DFT results

At the MACE-MPA-0 (machine-learned potential) level, MnNiS2 in No. 123 shows an energy difference ΔE with respect to the R-3m ordered configuration of -10.43 meV atom⁻¹.

According to DFT (PBEsol), ordered Mg0.5Zn0.5O in No. 74 (remark: doubtful: it includes the strain energy of another functional's geometry) has an energy difference ΔE with respect to the R-3m ordered configuration of -2.554 meV atom⁻¹.